Calculated properties

rev-vdW-DF2 run on an antiparallel bilayer of GaSe-type AlTe in AbbA CbbC stacking, sites lettered from the bottom, anions in capitals (remark: not checked against measurements) finished: calculated energy band gap = 1.42 eV
DD-r²SCAN run on hexagonal lanthanum(III) oxide, N on the O site next to Si on the La site (NO–SiLa), most stable geometry for each charge state (remark: not checked against measurements) finished: lowest principal elastic dipole moment at charge -2 and EF = Ev (positive sign: defect expands the lattice) = 3.1 eV, P2 (principal elastic dipole components ordered P1 ≤ P2 ≤ P3, positive = expansive), q = -2, EF = E_VBM = 3.9 eV, highest elastic dipole principal value for the defect with charge -2, Fermi level at the top of the valence band (expansion positive) = 9.7 eV